First-principles data

Within SevenNet-0 (machine-learned potential), Pd2Si (P-62m) is found to have a frequency of the lowest Γ-point optical mode (negative values denote imaginary frequencies) of 44.48 cm^-1. Ti4In3 (P6/mmm) was studied in SevenNet-0 (machine-learned potential) (remark: without LO-TO splitting), where its highest-frequency Γ mode without LO–TO splitting equals 321 cm^-1. Lu2SbO2 (I4/mmm) was studied in GGA-PBEsol, where its frequency of the lowest Γ-point optical mode (negative values denote imaginary frequencies) equals 62.92 cm^-1. Sr2RuInO6 (Fm-3m) was studied in HSE12s (remark: not the ground state), where its effective mass of electrons equals 1.68 m₀. Within r²SCAN, Cd3Se2Te (P3m1) ((0001) plane strained biaxially by +1.5%) is found to have a frequency of the lowest Γ-point optical mode (negative values denote imaginary frequencies) of 19.96 cm^-1. NaSr2InI2Br4 (P1) (at a pressure of 0.5 GPa) was studied in LDA, where its theoretical lowest direct bandgap equals 3.109 eV. LiBiSSe (R3m) was studied in GGA-PBEsol, where its Debye temperature derived from elastic moduli equals 240.6 K. Within r2SCAN+rVV10, W2OF8 (C2/m) (+3.6% equibiaxial strain in (001), other strain components zero) is found to have a frequency of the lowest Γ-point optical mode (negative values denote imaginary frequencies) of 19.45 cm^-1.